Computed values

formula	symmetry	system	theory	remark	result
Ga2AlPAs2	No. 44	(010) face, 5.9 Å film	vdW-DF2	doubtful: it includes the strain energy of another functional's geometry	E_surf 0.72 J/m^2
MgCd2ZnO4	No. 10	-	HSE06	-	theoretical widest band gap in the vicinity of the Fermi level 1.932 eV; theoretical electronic gap between occupied and empty levels 1.932 eV
AgCr4MnSe8	No. 119	-	PBEsol+DMFT	-	maximum dynamically screened moment of a d shell in the paramagnetic state 4.315 μB; largest equal-time local magnetic moment of any d shell 4.380 μB
YScO2	No. 166	neutral scandium vacancy (V_Sc), 28-atom cell	r2SCAN	doubtful: the moment doesn't fit the electron count, so bands are partly filled on this k-mesh	net spin magnetisation per cell 0.556 μB; largest atomic spin magnetic moment 0.018 μB